Computed values

With r2SCAN, we obtain for an In atom (neighbours O at 2.12, 2.14, 2.18, 2.21 and 2.25 Å; nearest metal In at 3.27 Å; 4.9 Å from the defect) at an O vacancy (charge +1; the missing O was bonded to 2 In, 1 Ga and 1 Zn; nearest metals Zn at 1.9 Å, Ga at 2.0 Å, In at 2.5 Å, In at 2.7 Å and Ga at 3.2 Å) in amorphous multicomponent oxide with In, Ga and Zn cations in a mole ratio of 4:1:1 (remark: not checked against measurements; a learned potential made the glass; the structure isn't a minimum in HSE06; this method's Ga and In couplings were 30 to 70% too small in two measured radicals; the isotropic part lacks core polarization; this form is never the stable one in HSE06) an isotropic ¹¹⁵In hyperfine coupling of 42.3 MHz, a principal ¹¹⁵In hyperfine value (smallest in size) of 40.2 MHz, a principal ¹¹⁵In hyperfine value (middle in size) of 40.3 MHz and a principal ¹¹⁵In hyperfine value (largest in size) of 46.5 MHz.
Calculations on the third intermediate (INT3) in the aqueous cleavage of the Ti-O bond of Ti(OH)F2-OTi(OH)3, a cluster model of TiO2, by the HF2⁻ anion (3 further explicit waters, etchant at 1 mol/L, a path on which the metal first binds the new group; at this point: with the bond whole and a new group other than water on the metal) with B3LYP-D4/C-PCM yield a Ti-O distance (bond to the leaving group) of 2.027 Å.
Calculations on the reaction Mo(CH2CHCH2)Cp(CO)2* → Mo(CH2CCH2)Cp(CO)2* + H* on Mo(321) precovered with 10.8 NH per nm² (1.67 nm² cell) with harmonic transition-state theory on r2SCAN+rVV10//rev-vdW-DF2 (remark: the same calculation in rev-vdW-DF2 missed its lab check on clean surfaces' barriers; an adsorbed state may be short-lived; it may split as it lands; may be too fast, as any rise to the separated fragments isn't counted) yield a log10 of the forward rate constant in s⁻¹ (200 °C) of 1.6, a log10 of the forward rate constant in s⁻¹ (300 °C) of 3.5 and a log10 of the forward rate constant in s⁻¹ (400 °C) of 4.8.
Calculations on the reaction of [WO2(C2H3O2)(OH)2(H2O)]⁻ with C2H4O2 in water to give [WO2(C2H3O2)2(OH)(H2O)]⁻ and H2O (ligand, in any protonation state: acetate) with PBE0-D3(BJ)/SMD//B3LYP-D4 with 12 explicit outer waters (remark: not checked against measurements, and ωB97M-V/SMD's mean absolute error on binding constants is 2.5 log units) yield a log10 of the equilibrium constant at 25 °C of 0.7.